First-principles data

r2SCAN gives Li1 Lu1 S2 (I4_1/amd) an εs of 20.3.
r2SCAN gives AgZn2AlSeS3 (Cm) an εs of 8.5.
r2SCAN gives orthorhombic barium disilicide (+1.5% uniaxial strain along [001]) (remark: doubtful) an εs of 17.5.
PBEsol predicts that Li1 O4 Rb1 W1 (I-4) has an εs of 5.7.
PBEsol gives Ag4TiTe4 (I-42m) (-1.5% biaxial strain in the (110) plane) (remark: doubtful) an εs of 12.2.
r2SCAN predicts that Ag2 Cu1 Ta1 Te4 (P-42m) (at 6 GPa) has an εs of 9.6.
r2SCAN+D4 predicts that Al3 As3 In2 P2 (R3m) (+1% biaxial strain in the (0001) plane) has an εs of 11.2.
PBEsol gives Cl3 P1 Sr3 (Pm-3m) an εs of 10.0.
PBEsol predicts that As1 Mg1 P1 Si1 (I2_12_12_1) (remark: doubtful) has an εs of 12.0.
r2SCAN predicts that Cd4MgS4Se (R3m) has an εs of 8.6.
r2SCAN+D3(BJ)-ATM gives CsRbLiBi (P21/m) (remark: doubtful) an εs of 11.0.
r2SCAN predicts that La2S3 (lanthanum sulfide) (P-3m1) has an εs of 18.7. In the lab, La2S3 (phase not stated) shows a static permittivity of 19.6 (at 1 kHz).
r2SCAN predicts that ZnIn2TiO6 (R3) has an εs of 20.3.
r2SCAN+D3(BJ) gives In1 K2 O4 Y1 (P2/m) an εs of 11.5.
r2SCAN predicts that Cs2K2NaLi3Te4 (Fmm2) has an εs of 9.1.
PBEsol gives Ag1 Se2 Y1 (P2/m) (on the lattice of YAgS2) an εs of 16.7.
PBEsol predicts that KInS (P21/m) (remark: doubtful) has an εs of 16.0.
r2SCAN gives Li1 Rb1 S2 Zn1 (C2/c) (+3% biaxial strain in the (100) plane) an εs of 9.6.
PBEsol predicts that Hg1 S2 Se2 Zn3 (Cmm2) (remark: doubtful) has an εs of 12.3.
r2SCAN predicts that F6 Pb1 Ti1 (Fm-3m) (+3% uniaxial strain along [001]) has an εs of 19.4.
r2SCAN predicts that Li2SnGeSe3S (Cm) (+0.8% biaxial strain in the (100) plane) has an εs of 26.9.
PBEsol gives Y2OSeF2 (R-3m) an εs of 14.9.
r2SCAN gives LiCaCoH6 (F-43m) (-2% biaxial strain in the (110) plane) an εs of 11.3.
r2SCAN predicts that O6 Pb3 Sn1 (R-3) has an εs of 57.8.